{"compound": "D019 titanium trialuminide", "method": "r²SCAN", "electrical resistivity along the a axis at room temperature [μΩ-cm]": 25, "c-axis resistivity at room temperature [μΩ-cm]": 20, "experiment": "TiAl3 (phase not stated): resistivity = 16.5 μΩ cm (fused sample)"}
{"compound": "Ta3AgO8", "space_group": "Ibam, orthorhombic", "method": "r²SCAN", "remark": "without LO-TO splitting", "highest Γ-point phonon frequency [1/cm]": 863}
{"compound": "Ba2H3I", "space_group": "P-3m1, trigonal", "method": "r²SCAN", "highest phonon frequency ω_max [1/cm]": 949, "zone-center wavenumber ν_LO of the highest longitudinal mode [1/cm]": 949, "average phonon frequency [1/cm]": 398, "Debye temperature from the mean lattice vibrational frequency [K]": 764, "widest phononic band gap [1/cm]": 315, "energy of zero-point lattice vibrations [meV per atom]": 74.0}
{"compound": "nickel hydrogencyanamide", "space_group": "Pnnm, orthorhombic", "method": "r²SCAN", "lattice vibrational free energy at 50 K [meV per atom]": 158, "lattice vibrational free energy at 100 K [meV per atom]": 157, "lattice vibrational free energy at 200 K [meV per atom]": 151, "lattice vibrational free energy at 298 K [meV per atom]": 139, "lattice vibrational free energy at 600 K [meV per atom]": 77, "lattice vibrational free energy at 1000 K [meV per atom]": -49}
{"compound": "Be3ZnSe4", "space_group": "P-43m, cubic", "method": "r²SCAN", "remark": "signs depend on the cell's orientation", "d14 (SHG) [pm/V]": 6.18}
{"compound": "MgCrF4", "space_group": "C2/c", "system": "at 300 K", "method": "r²SCAN+U", "frequency below which phonons contribute 50% of κ_L [1/cm]": 73, "frequency below which phonons contribute 90% of κ_L [1/cm]": 274}
{"compound": "CuAg2SbS4", "space_group": "I-42m, tetragonal", "method": "r²SCAN", "average phonon frequency [1/cm]": 166, "Debye temperature from the mean lattice vibrational frequency [K]": 318, "widest phononic band gap [1/cm]": 48, "energy of zero-point lattice vibrations [meV per atom]": 30.8, "specific isochoric heat capacity c_v at T = 298 K [J/(g K)]": 0.351}
{"compound": "Cu2Al2Te3S", "space_group": "C2", "system": "at 600 K", "method": "r²SCAN+rVV10", "size of cubic forces relative to harmonic forces in per cent for classical thermal motion": 29, "four-phonon scattering as a percentage of all scattering of heat-carrying phonons": 24, "percent of lattice heat conduction due to interband phonon tunneling": 3}
{"compound": "Ag2CuTaTe4", "space_group": "P-42m", "method": "r²SCAN+rVV10", "formation energy per atom [eV/atom]": -0.2}
{"compound": "KNaTeO3·3H2O", "space_group": "P31c", "method": "r²SCAN", "mean force-constant self-term for K [N/m]": 38, "mean force-constant self-term for Na [N/m]": 51, "mean force-constant self-term for H [N/m]": 250, "mean force-constant self-term for Te [N/m]": 535, "mean force-constant self-term for O [N/m]": 355}
{"compound": "BaCe2ZnS5", "space_group": "I4/mcm", "method": "r²SCAN and HSE06", "high-frequency dielectric constant": 6.10, "ionic dielectric constant": 14.7, "refr. index": 2.47, "birefringence Δn": 0.052, "electronic zero-frequency reflectivity R(0)": 0.179, "α_e [Å³ per formula unit]": 32.2}
{"compound": "CuAu2PS4", "space_group": "P1", "method": "r²SCAN", "conduction-band Fröhlich electron–phonon coupling constant": 0.380, "electron polaron binding energy [meV]": 9.3, "electron-polaron mass m_pol [m₀]": 0.42, "dimensionless Fröhlich hole–phonon coupling constant": 0.408, "polaronic binding energy of a hole [meV]": 10, "m* (hole polaron) [m₀]": 0.52}